Computed values

[rev-vdW-DF2] Ca2Pd2Cu4P5 in I4/mmm, neutral Pd vacancy defect, 26-atom cell, from the pure elements (remark: doubtful: it includes the strain energy of another functional's geometry): formation energy = 0.5 eV
[PET-MAD-S 1.6 (machine-learned potential)] Mg5Pt6Al in Immm, neutral Mg vacancy defect (site 1 of 3), 24-atom cell, from the pure elements: formation energy = 2.3 eV
[GGA-PBEsol] BaGa2Si2 in Cmcm, neutral interstitial O, 30-atom cell, from the pure elements: formation energy = -3.4 eV
[HSE] TiMo2Pt in P42/mmc, neutral Mo vacancy defect, 32-atom cell, from the pure elements (remark: doubtful: it includes the strain energy of another functional's geometry): formation energy = 2.4 eV
[GGA-PBEsol] Ru3CoNi2Al6 in Amm2, neutral Al vacancy defect (next to 6 Al, 2 Co, 4 Ni and 2 Ru), 24-atom cell, from the pure elements: formation energy = 3.7 eV
[r²SCAN] La14YAl in P4/mmm, neutral Al-on-La antisite (site 1 of 5), 32-atom cell, from the pure elements: formation energy = -0.6 eV
[vdW-DF3-opt1] Mg4Au2Sn in R-3m, neutral Mg-on-Au antisite, 28-atom cell, from the pure elements (remark: doubtful: it includes the strain energy of another functional's geometry): formation energy = 1.6 eV
[SevenNet-0+D3(BJ) (machine-learned potential)] K2Ag2ZrS4 in C2, neutral Zr vacancy defect, 36-atom cell, from the pure elements: formation energy = 7.1 eV
[r²SCAN+D3(BJ)] SrTiPt2Al in I-4m2, neutral Sr vacancy defect, 25-atom cell, from the pure elements: formation energy = 3.6 eV
[r²SCAN] ZrVPt6 in P4/mmm, neutral vanadium vacancy defect, 32-atom cell, from the pure elements: formation energy = 2.0 eV
[r²SCAN] GaAl3As2Sb2 in R3m, neutral Sb-on-As antisite (next to 4 Al), 32-atom cell, from the pure elements: formation energy = 0.7 eV
[r²SCAN] Ti3In in Fm-3m, neutral interstitial N, 32-atom cell, Ti-rich: formation energy = -2.5 eV
[vdW-DF2] YZn2Ga2 in P4/nmm, neutral Ga vacancy (4-fold site), 30-atom cell, from the pure elements (remark: doubtful: it includes the strain energy of another functional's geometry): formation energy = -0.2 eV
[SOGGA] RuCo3CuAl3 in P4mm, neutral Al vacancy defect (next to 5 Al, 5 Co and 4 Ru), 32-atom cell, from the pure elements (remark: doubtful: it includes the strain energy of another functional's geometry): formation energy = 4.1 eV
[N12] AuGaTe2 in P1, neutral Au vacancy defect (site 1 of 2), 32-atom cell, from the pure elements (remark: doubtful: it includes the strain energy of another functional's geometry): formation energy = 0.6 eV
[SevenNet-l3i5 (machine-learned potential)] Cs3RhF6 in R-3, neutral F vacancy defect, 30-atom cell, from the pure elements: formation energy = 3.9 eV
[GGA-PBEsol] AgSnF6 in P-1, neutral F self-interstitial, 32-atom cell, from the pure elements: formation energy = 0.3 eV
[vdW-DF2] Ti3InO in Cmcm, neutral Ti vacancy defect (15-fold site), 30-atom cell, from the pure elements (remark: doubtful: it includes the strain energy of another functional's geometry): formation energy = 1.0 eV
[N12] LaNiAgSi2 in P4/nmm, neutral Ni vacancy, 30-atom cell, from the pure elements (remark: doubtful: it includes the strain energy of another functional's geometry): formation energy = 3.1 eV
[LAK] AgGaAl5 in P4/mmm, neutral Al self-interstitial, 28-atom cell, from the pure elements (remark: doubtful: it includes the strain energy of another functional's geometry): formation energy = -0.2 eV
[HSE] Y2Ir3Zn in R-3m, neutral Y vacancy defect, 24-atom cell, from the pure elements (remark: doubtful: it includes the strain energy of another functional's geometry): formation energy = 3.0 eV
[GGA-PBEsol] Sc3Si5 in P31m, neutral interstitial H, 24-atom cell, Sc-rich: formation energy = 0.1 eV
[PET-MAD-S 1.6 (machine-learned potential)] YScPt4Al2 in P-6m2, neutral Pt vacancy defect (next to 3 Al, 4 Pt, 3 Sc and 1 Y), 32-atom cell, from the pure elements: formation energy = 2.3 eV
[N12] MgLaPd2 in R-3m, neutral La vacancy defect, 64-atom cell, from the pure elements (remark: doubtful: it includes the strain energy of another functional's geometry): formation energy = 4.1 eV
[r²SCAN] Ba3Sc2O7 in I4/mmm, neutral Ba vacancy defect (12-fold site), 24-atom cell, from the pure elements: formation energy = 10.4 eV
[rev-vdW-DF2] Mg9LaRh3 in P-1, neutral Mg vacancy defect (next to 1 La, 6 Mg and 3 Rh), 26-atom cell, from the pure elements (remark: doubtful: it includes the strain energy of another functional's geometry): formation energy = 1.1 eV
[rMS-RPBEl] HfPtNi4 in F-43m, neutral Ni vacancy defect, 24-atom cell, from the pure elements (remark: doubtful: it includes the strain energy of another functional's geometry): formation energy = 1.6 eV
[GGA-PBEsol] Nb5WCN5 in Cm, neutral Nb vacancy defect (site 1 of 5), 36-atom cell, from the pure elements: formation energy = 2.9 eV
[LDA] ReTe2, neutral Te vacancy (site 1 of 4) in a sheet, 36-atom cell, Te-rich (remark: doubtful: it includes the strain energy of another functional's geometry): formation energy = 3.0 eV
[HSE] In3Al5N7P in P3m1, neutral Al vacancy defect (site 5 of 5), 48-atom cell, from the pure elements (remark: doubtful: it includes the strain energy of another functional's geometry): formation energy = 0.6 eV
[GGA-PBEsol] CoNi3Cu2Al6 in Amm2, neutral Ni vacancy defect (site 1 of 3), 24-atom cell, from the pure elements: formation energy = 1.3 eV
[r²SCAN] Pd3AuSn2Sb6 in R-3, neutral Pd self-interstitial, 24-atom cell, from the pure elements: formation energy = 0.5 eV